Simulation summary

| Crystal | Case | Method | Remark | Result |
|---|---|---|---|---|
| a-InGaZnO4 at a low density of 4.75 g/cm³ | O atom (bonded to 2 Ga and 1 Zn at 1.83 to 1.99 Å) (the lower in coupling of 2 such), defect-free, melt-quenched sample 4 | r2SCAN with semicore states | such values missed their lab check; a learned potential made the glass; the sign means little, as η is near 1 | ¹⁷O QCC (C_Q) 4.11 MHz |
| a-In–Ga–Zn–O with cation ratio In:Ga:Zn = 2:1:1 | O atom (bonded to 2 In, 1 Ga and 1 Zn; 3.86 Å from the defect) at interstitial H (charge -1; as a hydroxyl; nearest metals In at 2.6 Å, In at 2.7 Å, Zn at 2.8 Å, Ga at 2.8 Å and Zn at 3.2 Å) | LAK on r2SCAN geometries | such values missed their lab check; a learned potential made the glass; it may ionize in a larger cell; metals trap two of the electrons, and in HSE06 such forms are almost never as stable as charge +1; the sign means little, as η is near 1 | ¹⁷O QCC (C_Q) -2.21 MHz |
| a-In–Ga–Zn–O with cation ratio In:Ga:Zn = 1:1:4 | O atom (bonded to 1 In, 1 Ga and 2 Zn; to 1 In, 1 Ga and 1 Zn without the defect; 3.53 Å from the defect) at interstitial H (charge -1; as a hydroxyl; nearest metals Ga at 2.5 Å, Zn at 2.7 Å, In at 2.8 Å, Ga at 3.4 Å and Zn at 3.6 Å) | DFT (r2SCAN) | such values missed their lab check; a learned potential made the glass; metals trap two of the electrons, and in HSE06 such forms are almost never as stable as charge +1; includes a lasting rearrangement of the glass; the sign means little, as η is near 1 | ¹⁷O QCC (C_Q) -2.64 MHz; EFG asymmetry parameter η 0.92 |
| a-In–Ga–Zn–O with cation ratio In:Ga:Zn = 1:3:2 | O atom (bonded to 2 In, 1 Ga and 1 Zn; 3.35 Å from the defect) at interstitial H (charge -1; as a hydroxyl; nearest metals Zn at 2.6 Å, Ga at 2.6 Å, Ga at 2.7 Å, In at 3.3 Å and In at 3.3 Å) | DFT (r2SCAN) | such values missed their lab check; a learned potential made the glass; metals trap two of the electrons, and in HSE06 such forms are almost never as stable as charge +1 | ¹⁷O QCC (C_Q) 4.08 MHz; EFG asymmetry parameter η 0.05 |
| amorphous In-Ga-Zn oxide (In:Ga:Zn = 1:1:2) | O atom (bonded to 1 In, 1 Ga and 1 Zn; 3.05 Å from the defect) at an O vacancy (charge 0; the missing O was bonded to 2 Ga and 1 Zn; nearest metals Ga at 1.6 Å, Ga at 1.6 Å, Zn at 2.4 Å, Zn at 3.2 Å and Zn at 3.6 Å) | HSE06 on r2SCAN geometries | such values missed their lab check; a learned potential made the glass | ¹⁷O QCC (C_Q) 5.44 MHz |
| amorphous indium zinc oxide with an atomic In:Zn ratio of 1:5 | O atom (bonded to 1 In and 3 Zn; 2.88 Å from the defect) at interstitial H (charge -1; as H on metal; nearest metals Zn at 1.7 Å, Zn at 1.9 Å, Zn at 2.3 Å, Zn at 2.6 Å and Zn at 3.1 Å) | DFT (r2SCAN) | such values missed their lab check; a learned potential made the glass; usually not the lowest form at this charge | ¹⁷O QCC (C_Q) -2.82 MHz; EFG asymmetry parameter η 0.80 |
| a-In–Ga–Zn–O with cation ratio In:Ga:Zn = 4:2:3 | O atom (bonded to 4 In at 2.11 to 2.29 Å), defect-free, melt-quenched sample 5 | HSE06 on r2SCAN geometries | such values missed their lab check; a learned potential made the glass | ¹⁷O QCC (C_Q) -2.29 MHz |
| a-In–Ga–Zn–O with cation ratio In:Ga:Zn = 1:2:1 | O atom (bonded to 1 In and 2 Ga; 3.94 Å from the defect) at an O vacancy holding two H (charge 0; as two H on metals; the missing O was bonded to 1 In, 2 Ga and 1 Zn; nearest metals Zn at 1.9 Å, Ga at 2.0 Å, In at 2.2 Å, Ga at 3.0 Å and Ga at 3.2 Å) | DFT (r2SCAN) | such values missed their lab check; a learned potential made the glass; includes a lasting rearrangement of the glass | ¹⁷O QCC (C_Q) 5.36 MHz; EFG asymmetry parameter η 0.69 |